Formula; Space group; Case; Theory; Remark; Result
Pt4Mo5; No. 139; (110) surface plane, t_film = 17.7 Å; hybrid DFT (HSE06); -; calculated band gap Eg 0.00 eV
NiCu2Zn3; P4/mmm; -; OFR2; doubtful: it includes the strain energy of another functional's geometry; formation energy per atom -0.14 eV per atom
ZnAuSrSi2; No. 119; -; DFT (LDA); -; calculated band gap Eg 0.00 eV
Cu; No. 166; (10-11) surface plane, t_film = 10.8 Å; OFR2; -; density of states N(E) averaged over approximately EF ± 0.2 eV 0.301 states/eV per atom
Fe5ZrHf4; No. 123; -; SCAN+rVV10; -; density of states N(E) averaged over approximately EF ± 0.2 eV 0.249 states/eV per atom
CuPt7Ca2P3; No. 119; Cu_i× center, periodic cell with 26 atoms; r2SCAN+SOC; -; density of states N(E) averaged over approximately EF ± 0.4 eV 0.400 states/eV per atom
CdAg2SiS3Te; No. 8; -; hybrid DFT (HSE06); -; V/N 24.5 A^3/atom
Al3Ni2CoRu2; No. 160; (11-20) surface plane, t_film = 10.2 Å; BLYP; -; work function Φ 4.18 eV
Ni2HfSi3; No. 12; C_i× center, periodic cell with 48 atoms; r2SCAN+rVV10; -; density of states N(E) averaged over approximately EF ± 0.4 eV 0.320 states/eV per atom
Ni7Sc3B2; No. 12; -; DFT (r2SCAN); -; density of states N(E) averaged over approximately EF ± 0.4 eV 0.544 states/eV per atom
FeCoPtNi; R3m; (11-20) surface, 7.8 Å film; hybrid DFT (HSE06); doubtful: the run may have ended in a false, metastable or unconverged electronic or spin state; "density of states N(E) averaged over approximately EF ± 0.2 eV 0.261 states/eV per atom; near-EF spin polarization 18.69 %; max. atomic spin moment ms 3.326 Bohr magnetons"
Hg3AsS4Br; No. 186; Tl_Hg center, substitution level 1/12; r2SCAN+D4; doubtful; "net spin magnetic moment per cell 0.333 Bohr magnetons; max. atomic spin moment ms 0.077 Bohr magnetons"